{"compound": "CsInSe", "space_group": "#63", "method": "HSE06", "calculated band gap [eV]": 0.18}
{"compound": "CsI6InSr", "space_group": "#149", "method": "PBEsol", "mean electronic relative permittivity": 3.463, "long-wavelength refractive index (mean over directions)": 1.861}
{"compound": "At3CaNa", "space_group": "#194", "system": "P = 1 GPa", "method": "PBEsol", "remark": "without LO-TO splitting", "highest zone-center phonon [cm-1]": 251}
{"compound": "BiMgO3", "space_group": "#148", "system": "-2% isotropic strain within the (10-10) plane", "method": "HSE06", "remark": "without LO-TO splitting", "highest zone-center phonon [cm-1]": 652}